With transition-state theory on r2SCAN+rVV10, we obtain for one Rh adatom at the A step of Os(0001), the step with a square microfacet (remark: this method missed its lab check on barriers) a hop frequency per pathway on the terrace at 25 °C of 420 s⁻¹, a hop frequency per pathway on the terrace at 100 °C of 42000 s⁻¹, a hop frequency per pathway on the terrace at 250 °C of 8.1e+06 s⁻¹ and a hop frequency per pathway on the terrace at 400 °C of 1.5e+08 s⁻¹.
With transition-state theory on r2SCAN+rVV10 with PBEsol's prefactor, we obtain for a single adatom of Ru at a step of type A (square microfacet) on Ru(0001), its edge row having W in every third site (remark: this method missed its lab check on barriers; the slab's magnetism may be an artefact; the added element's arrangement is assumed) a hop frequency per pathway on the terrace at 25 °C of 7000 s⁻¹, a hop frequency per pathway on the terrace at 100 °C of 390000 s⁻¹, a hop frequency per pathway on the terrace at 250 °C of 3.8e+07 s⁻¹ and a hop frequency per pathway on the terrace at 400 °C of 4.8e+08 s⁻¹.
With transition-state theory on r2SCAN+rVV10 with PBEsol's prefactor, we obtain for one Pt adatom at the A step of Pd(111), the step with a square microfacet (remark: this method missed its lab check on barriers; the adatom is metastable, as it's lower once it enters or rearranges the surface; the slab's magnetism may be an artefact; only a scale, as the barrier is under 3 kT) a hop frequency per pathway on the terrace at 400 °C of 1.2e+11 s⁻¹.
With transition-state theory on RPBE with PBEsol's prefactor, we obtain for a single Ta adatom at a densely packed step edge of Nb(110) (remark: the same calculation in r2SCAN+rVV10 missed its lab check on barriers; the slab's magnetism may be an artefact) a hop frequency per pathway on the terrace at 25 °C of 3.4e+06 s⁻¹, a hop frequency per pathway on the terrace at 100 °C of 4.4e+07 s⁻¹, a hop frequency per pathway on the terrace at 250 °C of 8.2e+08 s⁻¹ and a hop frequency per pathway on the terrace at 400 °C of 4.1e+09 s⁻¹.
Calculations on one Nb adatom at the A step of Cu(111), the step with a square microfacet with transition-state theory on PBEsol with r2SCAN+rVV10's prefactor (remark: the same calculation in r2SCAN+rVV10 missed its lab check on barriers; the adatom is metastable, as it's lower once it enters or rearranges the surface; only a scale, as the barrier is under 3 kT) yield a hop frequency per pathway on the terrace at 25 °C of 2.5e+11 s⁻¹, a hop frequency per pathway on the terrace at 100 °C of 3.6e+11 s⁻¹, a hop frequency per pathway on the terrace at 250 °C of 5.6e+11 s⁻¹ and a hop frequency per pathway on the terrace at 400 °C of 7.1e+11 s⁻¹.
With transition-state theory on PBEsol, we obtain for a single Mn adatom at a densely packed step edge of Rh(100) (remark: the same calculation in r2SCAN+rVV10 missed its lab check on barriers) a hop frequency per pathway on the terrace at 25 °C of 1.9 s⁻¹, a hop frequency per pathway on the terrace at 100 °C of 560 s⁻¹, a hop frequency per pathway on the terrace at 250 °C of 360000 s⁻¹ and a hop frequency per pathway on the terrace at 400 °C of 1.3e+07 s⁻¹.
Calculations on a single Au adatom at a densely packed step edge of Al(100) with transition-state theory on r2SCAN+rVV10 (remark: this method missed its lab check on barriers) yield a hop frequency per pathway on the terrace at 25 °C of 0.0069 s⁻¹, a hop frequency per pathway on the terrace at 100 °C of 5.8 s⁻¹, a hop frequency per pathway on the terrace at 250 °C of 13000 s⁻¹ and a hop frequency per pathway on the terrace at 400 °C of 910000 s⁻¹.
Calculations on a single Mo adatom at an A step (with a square microfacet) of Au(111) with transition-state theory on PBEsol with r2SCAN+rVV10's prefactor (remark: the same calculation in r2SCAN+rVV10 missed its lab check on barriers; the adatom is metastable, as it's lower once it enters or rearranges the surface; only a scale, as the barrier is under 3 kT) yield a hop frequency per pathway on the terrace at 250 °C of 1.3e+11 s⁻¹ and a hop frequency per pathway on the terrace at 400 °C of 2.2e+11 s⁻¹.
Calculations on a single Ag adatom at a B step (with a triangular microfacet) of Zr(0001) with transition-state theory on r2SCAN+rVV10 with PBEsol's prefactor (remark: this method missed its lab check on barriers; the slab's magnetism may be an artefact) yield a hop frequency per pathway on the terrace at 25 °C of 4.8e+10 s⁻¹.
Calculations on a single magnesium adatom at the B-type step edge, with its triangular microfacet, on platinum (111) with transition-state theory on r2SCAN+rVV10 with PBEsol's prefactor (remark: this method missed its lab check on barriers; the slab's magnetism may be an artefact; only a scale, as the barrier is under 3 kT) yield a hop frequency per pathway on the terrace at 400 °C of 2.5e+11 s⁻¹.
With transition-state theory on PBEsol, we obtain for one Bi adatom at the A step of Hf(0001), the step with a square microfacet (remark: the same calculation in r2SCAN+rVV10 missed its lab check on barriers) a hop frequency per pathway on the terrace at 25 °C of 3.3e+10 s⁻¹.
Calculations on a single Pt adatom at a densely packed step edge of V(110) with transition-state theory on r2SCAN+rVV10 with PBEsol's prefactor (remark: this method missed its lab check on barriers) yield a hop frequency per pathway on the terrace at 25 °C of 1700 s⁻¹, a hop frequency per pathway on the terrace at 100 °C of 100000 s⁻¹, a hop frequency per pathway on the terrace at 250 °C of 1.1e+07 s⁻¹ and a hop frequency per pathway on the terrace at 400 °C of 1.5e+08 s⁻¹.